Calculated properties

[PET-OMAD-S+D3(BJ) (machine-learned potential)] Cu4HfZrSe6 [Pm, no. 6], uniaxial strain ε = +1.6% along [010]: strain energy per atom = 1.605 meV/atom, σ (uniaxial, tension positive) = 1.672 GPa
[LDA] MgAl2S4 [R-3m]: C33 = 59.67 GPa, C44 = 15.03 GPa, Poisson's ratio from the Hill-averaged bulk and shear moduli = 0.282
[BEEF-vdW] Fe2Pt [C2/m, no. 12] (remark: doubtful: the cells may differ in a second way, such as a distortion that only some of them made, so their differences needn't come from the stated change): average DOS within approximately ±0.2 eV of the Fermi level = 0.824 states/eV per atom, degree of spin polarisation around E_F = -61.66 %
[HISS] TiNbC [P-3m1, no. 164], P-3m1 ordering, 25% unlike pairs: average DOS within approximately ±0.4 eV of the Fermi level = 0.506 states/eV per atom